We ran r²SCAN+rVV10 on C10H12F8 (P2_1/c) and found that its conduction-band density-of-states effective mass is 3.7 m0, its effective conduction band density of states (300 K) is 1.8e+20 cm⁻³, its E_CB2 − E_CB1 is 0.00 eV, its hole effective mass is 4.4 m0, its density-of-states mass md* for holes is 4.8 m0 and its effective DOS Nv (T = 300 K) is 2.7e+20 cm⁻³.